First-principles data

Ta4InGeN2 in P-6m2, fixed V4InGeN2 cell
functional: MS-B86bl
density of electronic states g(E) within roughly 0.2 eV on either side of the Fermi level: 0.366 states/eV per atom

V2SiSb3 in P-4m2
functional: DFT-PBEsol
density of electronic states g(E) within roughly 0.2 eV on either side of the Fermi level: 0.594 states/eV per atom
polycrystalline shear modulus in the Voigt-Reuss-Hill approximation: 68.78 GPa
Young's modulus (Voigt–Reuss–Hill average): 172.9 GPa
elastic stiffness constant C11: 180.7 GPa
elastic stiffness constant C12: 106.6 GPa
elastic stiffness constant C13: 62.00 GPa

TaVN2 in Pmma
functional: DFT-PBEsol
density of electronic states g(E) within roughly 0.2 eV on either side of the Fermi level: 0.364 states/eV per atom
polycrystalline shear modulus in the Voigt-Reuss-Hill approximation: 223.5 GPa
Young's modulus (Voigt–Reuss–Hill average): 550.1 GPa
νH: 0.231
longitudinal wave velocity of the polycrystalline aggregate: 7.531 km s⁻¹
transverse sound velocity vt of the polycrystalline aggregate: 4.456 km s⁻¹

CaCuPtSi2 in I-4m2, biaxially strained by +2.4% in the (001) plane, cell otherwise fixed
functional: vdW-DF3-opt1
density of electronic states g(E) within roughly 0.2 eV on either side of the Fermi level: 0.446 states/eV per atom
energy relative to the unstrained structure: 12.07 meV/atom
mean in-plane stress σ∥ (positive = tensile): 5.135 GPa

Y4Ir3Pd in P4/mmm
functional: HISS
density of electronic states g(E) within roughly 0.2 eV on either side of the Fermi level: 0.309 states/eV per atom

Ni3Sn in I4/mmm, ε_biax = -3% in the (110) plane
functional: DFT-PBEsol
density of electronic states g(E) within roughly 0.2 eV on either side of the Fermi level: 0.648 states/eV per atom
mean Fermi speed: 4.090 10⁵ m/s
energy relative to the unstrained structure: 19.25 meV/atom
mean in-plane stress σ∥ (positive = tensile): -7.747 GPa

Ba5In in P4/mmm, ε_biax = +2.4% in the (100) plane
functional: DFT (r2SCAN)
density of electronic states g(E) within roughly 0.2 eV on either side of the Fermi level: 1.429 states/eV per atom
energy relative to the unstrained structure: 4.816 meV/atom
mean in-plane stress σ∥ (positive = tensile): 0.572 GPa

Heusler HfPd2Sn in Fm-3m
functional: TPSS
density of electronic states g(E) within roughly 0.2 eV on either side of the Fermi level: 0.398 states/eV per atom
mean Fermi speed: 5.372 10⁵ m/s

Si2CGe in P3m1
functional: vdW-DF3-opt1
density of electronic states g(E) within roughly 0.2 eV on either side of the Fermi level: 0.222 states/eV per atom
mean Fermi speed: 4.871 10⁵ m/s

ScCu4Cd in F-43m, +2.4% biaxial strain in the (110) plane, other dimensions held
functional: optPBE-vdW
density of electronic states g(E) within roughly 0.2 eV on either side of the Fermi level: 0.495 states/eV per atom
energy relative to the unstrained structure: 11.67 meV/atom
mean in-plane stress σ∥ (positive = tensile): 5.122 GPa

Cs2NaZnF6 in Fm-3m, at 8 GPa
functional: hybrid DFT (HSE06)
remark: doubtful: the average over energy may be far from the value at the Fermi level itself, and can even change the other way
density of electronic states g(E) within roughly 0.2 eV on either side of the Fermi level: 0.807 states/eV per atom

InNiSn in P42/mmc
functional: hybrid DFT (HSE06)
density of electronic states g(E) within roughly 0.2 eV on either side of the Fermi level: 0.324 states/eV per atom

AgCuAl2 in Cm
functional: DFT-PBEsol
density of electronic states g(E) within roughly 0.2 eV on either side of the Fermi level: 0.328 states/eV per atom
mean Fermi speed: 9.191 10⁵ m/s
polycrystalline shear modulus in the Voigt-Reuss-Hill approximation: 27.37 GPa
Young's modulus (Voigt–Reuss–Hill average): 75.89 GPa
direction-averaged Drude plasma frequency: 7.831 eV
product of resistivity and electron mean free path, averaged over directions: 8.761 10⁻¹⁶ Ω m²

TaNb2Au6 in R-3m
functional: r2SCAN+SOC
density of electronic states g(E) within roughly 0.2 eV on either side of the Fermi level: 0.277 states/eV per atom

Gd3AlC in Pm-3m
functional: DFT-PBEsol
density of electronic states g(E) within roughly 0.2 eV on either side of the Fermi level: 0.562 states/eV per atom
spin polarization near EF: -17.81 %
largest atomic spin magnetic moment: 6.923 Bohr magnetons

MgSc2Zn in Fm-3m
functional: BLYP
density of electronic states g(E) within roughly 0.2 eV on either side of the Fermi level: 1.143 states/eV per atom
mean Fermi speed: 2.354 10⁵ m/s
polycrystalline shear modulus in the Voigt-Reuss-Hill approximation: 28.63 GPa
Young's modulus (Voigt–Reuss–Hill average): 73.28 GPa
elastic stiffness constant C11: 72.37 GPa
elastic stiffness constant C12: 46.94 GPa